According to DFT (r2SCAN), MgYScHfO6 (space group R3) has a unit-cell parameter a of 5.439 angstrom, a cell parameter along the c axis of 14.22 angstrom, a density ρ of 5.917 g/cm³, a mean nearest-neighbour (NN) spacing of 2.070 angstrom, a shortest Hf–neighbor distance in the first coordination shell of 2.038 angstrom and a largest Hf–ligand distance in the first coordination shell of 2.153 angstrom.
At the hybrid DFT (HSE06) level, Cs2AgPbF6 (space group Fm-3m) shows an E_form of -2.21 eV/atom.